| crystal | symmetry | system | functional | remark | result |
|---|---|---|---|---|---|
| Nb$_{2}$VMo | Fm$\bar{3}$m | (110)-oriented surface, 11.2 Å film | GAM | - | work function φ 4.39 eV |
| InAl$_{2}$Sb$_{3}$ | Cc | (010)-oriented surface, 13.3 Å film | HISS+SOC | doubtful: it includes the strain energy of another functional's geometry | γ$_{surf}$ 0.59 J/m2 |
| Al$_{6}$NP$_{3}$As$_{2}$ | Pm | - | DFT (r2SCAN) | - | volume per atom 19.2 Å^3/atom |
| nickel(II) metavanadate | C2/c | (001)-oriented surface, 10.6 Å film | DFT (r2SCAN) | - | maximum spin magnetic moment on a single atom 1.648 μ_B |
| Y4GeBiSe2 | P2/m | neutral C interstitial, 32-atom cell, from the pure elements | PET-MAD-S 1.6 (machine-learned potential) | - | E$_{f}$ 2.27 eV |
| TaRu$_{5}$ | P$\bar{6}$2m | (10$\bar{1}$0)-oriented surface, 16.4 Å film | SG4 | - | work function φ 4.45 eV |
| LaCoAl | C2/m | (010) surface, 8.9 Å film | SevenNet-0 (machine-learned potential) | - | γ$_{surf}$ 1.29 J/m2 |
| scandium monogermanide | P2$_{1}$/m | - | DFT-PBEsol | - | volume per atom 18.6 Å^3/atom |
| palladium phosphide sulfide | P2$_{1}$3 | - | DFT-PBEsol | - | ν (Hill average) 0.343; v$_{L}$ (polycrystal) 5.738 km s⁻¹; aggregate shear-wave velocity V$_{S}$ 2.807 km s⁻¹; θ$_{D}$ from elastic constants 371.3 K |
| TaWS$_{2}$Se$_{2}$ | Cm | - | rVV10 | - | formation enthalpy -0.80 eV per atom |
| YPtZnAl$_{2}$ | I4mm | neutral H at an interstitial site (H$_{\mathrm{i}}$), 25-atom cell, from the pure elements | PET-OMat-S (machine-learned potential) | - | E$_{f}$ 0.22 eV |
| MgGaAlO$_{4}$ | C2/m | neutral vacancy on the Ga sublattice (V$_{\mathrm{Ga}}$), 42-atom cell | DFT (r2SCAN) | - | total spin moment m$_{s}$ of the cell 3 μ_B; maximum spin magnetic moment on a single atom 0.637 μ_B |
| Pb$_{3}$Zn$_{2}$S$_{2}$Te$_{3}$ | Cm | (010)-oriented surface, 4.1 Å film | r2SCAN+rVV10 | - | electron affinity 3.38 eV |
| tungsten(IV) selenide | P$\bar{6}$m2 | Bi dopant on a W site (Bi$_{\mathrm{W}}$) (site 1 of 3), 1 in 12 | r2SCAN+rVV10 | - | cell parameter a 3.368 Å; unit-cell parameter c 26.29 Å; ⟨d⟩ from the doped site to its 6 NNs 2.798 Å; change in average atomic volume 3.151 % |
| SrPdRhGe$_{2}$ | P4/nmm | - | rev-vdW-DF2 | - | electronic DOS in a window of about ±0.4 eV centered on the Fermi energy 0.447 states/eV per atom |
| IrRh$_{4}$ | I4/m | (110)-oriented surface, 8.5 Å film | hybrid DFT (HSE06) | - | work function φ 4.65 eV |